Q: What does LAK on r2SCAN geometries give for an In atom (with a share of the trapped electrons; neighbours O at 2.14, 2.19 and 2.25 Å; nearest metal In at 2.97 Å; 1.51 Å from the defect) at an O vacancy (charge 0; the missing O was bonded to 3 In and 1 Ga; nearest metals In at 1.5 Å, In at 2.1 Å, Ga at 2.5 Å, In at 2.8 Å and Ga at 3.5 Å) in InGaZnO₄ in the amorphous phase (remark: such values missed their lab check, which had only other elements; a learned potential made the glass)?
A: The nuclear quadrupole interaction constant C_Q(¹¹⁵In) is -313 MHz and the EFG asymmetry parameter η is 0.47.